Calculated properties

According to HSE06, a vacancy–vacancy defect pair (V$_{C}$–V$_{C}$) in 3C-silicon carbide (3C polytype, charge +1, spin 1/2, about Cs symmetry, nucleus: C with 4 Si at 1.87 to 1.90 Å, 1.87 Å from the atom with the most spin, mean of 2 alike, the higher in isotropic coupling's size of 2 such) has an isotropic ¹³C hyperfine coupling constant of 26.8 MHz, a dipolar ¹³C hyperfine coupling constant T (A∥ = a$_{iso}$ + 2T) of 5.69 MHz, a net spin within the atom's Voronoi cell of 0.057 electrons, an integrated s spin density inside the atomic PAW sphere of 0.005 electrons and a net p-electron spin within the atom's projector augmented-wave sphere of 0.029 electrons.